Computed values

amorphous InGaZnO4 (cooled at 270 K/ps), In atom (bonded to 5 O; 3.39 Å from the defect) at interstitial H (charge -1; as a hydroxyl; nearest metals Zn at 2.4 Å, Zn at 2.5 Å, Ga at 2.5 Å, Zn at 2.9 Å and Zn at 3.1 Å)
functional: HSE06 on r2SCAN geometries
remark: such values missed their lab check, which had only other elements; a learned potential made the glass; metals trap two of the electrons, and in HSE06 such forms are almost never as stable as charge +1
¹¹⁵In nuclear quadrupole coupling constant (C_Q): -154 MHz